First-principles data

dissociative ionization of gas-phase CoCl(CO)2 by electron impact to give Co(CO)2⁺ + Cl + 2e⁻ was studied in ωB97M-V//ωB97X-D3(BJ) (remark: not checked against measurements), where its minimum energy thermochemically required for the reaction at 0 K equals 10.61 eV. the gas-phase ion-pair formation e⁻ + Mo(EtCp)(CO) → Mo(EtCp)⁻ + CO⁺ + e⁻ was studied in r2SCAN-D4//ωB97X-D3(BJ) (remark: not checked against measurements), where its minimum energy thermochemically required for the reaction at 0 K equals 15.25 eV. the gas-phase dissociative electron attachment e⁻ + AlCl(NEt2) → AlCl + NEt2⁻ was studied in CCSD(T)//ωB97X-D3(BJ) (remark: not checked against measurements), where its minimum energy thermochemically required for the reaction at 0 K equals 1.15 eV. Within r2SCAN-D4//ωB97X-D3(BJ), the gas-phase dissociative ionization e⁻ + CMe2 → CMe⁺ + CH3 + 2 e⁻ (remark: not checked against measurements; a ground state's spin is unsure) is found to have a minimum energy thermochemically required for the reaction at 0 K of 11.93 eV. the gas-phase ion-pair formation e⁻ + AlO(OH) → Al(OH)⁺ + O⁻ + e⁻ was studied in CCSD(T)//ωB97X-D3(BJ) (remark: not checked against measurements), where its minimum energy thermochemically required for the reaction at 0 K equals 11.93 eV. Within CCSD(T)//ωB97X-D3(BJ), the I⁻ + GeClI⁺ ion-pair channel of gas-phase GeClI2 under electron impact (remark: not checked against measurements) is found to have a minimum energy thermochemically required for the reaction at 0 K of 7.36 eV. the gas-phase dissociative electron attachment e⁻ + FeCpCl → FeCp + Cl⁻ was studied in B2GP-PLYP-D3(BJ)//ωB97X-D3(BJ) (remark: not checked against measurements; a ground state's spin is unsure), where its minimum energy thermochemically required for the reaction at 0 K equals 1.21 eV. Within CCSD(T)//ωB97X-D3(BJ), the gas-phase dissociative ionization e⁻ + GeH(NH2)3 → Ge(NH2)3 + H⁺ + 2 e⁻ (remark: not checked against measurements) is found to have a minimum energy thermochemically required for the reaction at 0 K of 17.11 eV. the gas-phase ion-pair formation e⁻ + Hhfac → CF3CCHC(O)CF3⁺ (rearranged) + OH⁻ + e⁻ (parent molecule: hexafluoroacetylacetone (enol)) was studied in ωB97M-V//ωB97X-D3(BJ) (remark: not checked against measurements), where its minimum energy thermochemically required for the reaction at 0 K equals 11.88 eV. the gas-phase dissociative ionization e⁻ + IrCp(SMe2) → Ir(SMe2)⁺ + Cp + 2 e⁻ was studied in r2SCAN-D4//ωB97X-D3(BJ) (remark: not checked against measurements; a ground state's spin is unsure), where its minimum energy thermochemically required for the reaction at 0 K equals 10.36 eV. Within ωB97M-V//ωB97X-D3(BJ), the gas-phase dissociative ionization e⁻ + tfac → CH3C(O)CHCCF3 + O⁺ + 2 e⁻ (parent molecule: the neutral radical of the trifluoroacetylacetonato ligand) (remark: not checked against measurements) is found to have a minimum energy thermochemically required for the reaction at 0 K of 19.31 eV. SH⁻ formation from Se(SH)2 by gas-phase DEA with loss of neutral Se(SH) was studied in r2SCAN-D4//ωB97X-D3(BJ) (remark: not checked against measurements), where its minimum energy thermochemically required for the reaction at 0 K equals -0.10 eV. Within B2GP-PLYP-D3(BJ)//ωB97X-D3(BJ), the gas-phase dissociative ionization e⁻ + SiHF → SiH + F⁺ + 2 e⁻ (remark: not checked against measurements) is found to have a minimum energy thermochemically required for the reaction at 0 K of 23.47 eV. the gas-phase electron-impact dissociative ionization In(NH3) + e⁻ → In⁺ + NH3 + 2e⁻ was studied in ωB97M-V//ωB97X-D3(BJ) (remark: not checked against measurements), where its minimum energy thermochemically required for the reaction at 0 K equals 6.00 eV. the gas-phase dissociative electron attachment e⁻ + PO(OMe) → PO⁻ + OCH3 was studied in B2GP-PLYP-D3(BJ)//ωB97X-D3(BJ) (remark: not checked against measurements), where its minimum energy thermochemically required for the reaction at 0 K equals 3.20 eV. the gas-phase dissociative electron attachment e⁻ + SnMe3(NHMe) → SnMe2(NHMe) + CH3⁻ was studied in PBE0-D3(BJ)//ωB97X-D3(BJ) (remark: not checked against measurements), where its minimum energy thermochemically required for the reaction at 0 K equals 2.80 eV.